DFT (PBEsol) gives V_Sc[0] in SrScPt2In (space group I-4m2, no. 119) (vs. pure elements, 25 atoms/cell) an E_f of 2.18 eV. DFT (r2SCAN) gives Mo7RuN8 (space group P3m1, no. 156) a lattice parameter along the a axis of 5.730 angstrom and a c-axis lattice parameter of 5.645 angstrom. PET-OMat-S (machine-learned potential) predicts that V_Te[0] (4-fold site) in K2Te5 (space group C2/m, no. 12) (in the potassium-rich limit, using a cell of 28 atoms) has an E_f of 0.26 eV. DFT (PBEsol) gives V_Pd[0] in Pd2Au8Al (space group P-1, no. 2) (vs. pure elements, 33 atoms/cell) an E_f of 1.00 eV. r2SCAN+SOC predicts that the (110) surface of PtGe2 (space group Pnnm) (16.9 Å film) (remark: doubtful: it includes the strain energy of another functional's geometry) has a surface energy per unit area of 1.00 J/m^2. vdW-DF3-opt2 predicts that a nanosheet of PdNb2S4Se2 (space group C2/m, no. 12) (2L) has a density of states within about 0.2 eV of the Fermi energy of 0.174 states/eV per atom. DFT (r2SCAN) predicts that the (100) surface of Pb4SnSSe4 (space group I4/m) (19.1 Å film) has an EA of 3.63 eV. DFT (r2SCAN) gives Pb2GeSe4 (space group Ama2, no. 40) a CBM effective mass of 0.41 m_e.